NiO$_6$Sr$_2$Te (space group No. 225) by r2SCAN+U → maximum atomic magnetic moment μ$_{max}$ 1.70 Bohr magnetons, saturation magnetization 0.00 T, energy advantage of parallel spin alignment over the best alternative arrangement -31.8 meV per magnetic atom
Cl$_3$FPb$_2$ (space group No. 13) by HSE → magnetization M 0.00 μ_B/atom
MnBe2 (space group Fd-3m) by r²SCAN → maximum atomic magnetic moment μ$_{max}$ 3.08 Bohr magnetons, saturation magnetization 0.00 T, magnitude of the spin polarisation P at the Fermi energy 0.0 %, energy advantage of parallel spin alignment over the best alternative arrangement -206 meV per magnetic atom
AuGdO$_4$Y$_2$ (space group No. 123) by GGA-PBE → computed bandgap 0.00 eV
H$_3$PS (space group No. 2) by r2SCAN+D4 → ρ$_{calc}$ 1.48 g/cm^3, E$_{compound}$ − E$_{competing}$ phases 33 meV/atom
PPtSc (space group No. 186) by GGA-PBE → magnetization M 0.00 μ_B/atom
Mg4Ni3O5(OH)2F2 (space group P3m1) by r2SCAN+U → magnetization M 0.00 μ_B/atom
pyrite-type NiSe$_2$, no spin by r²SCAN → formation energy from the elements -0.25 eV atom⁻¹ [experiment: NiSe2 (Pa-3): formation enthalpy = -108.78 kJ/mol]